DFT results

With optB88-vdW, we obtain for a neutral Al-on-Ga antisite in a sheet of GaAlTe2 (under -0.8% of biaxial strain in its plane, 36-atom cell) (remark: doubtful) an electron affinity (EA) of 3.5 eV. With HSE06@PBE, we obtain for a 2D form of ε-gallium selenide (2 layers) an electron affinity (EA) of 3.6 eV. Experiment gives GaSe (phase not stated) an electron affinity of 3.35 eV.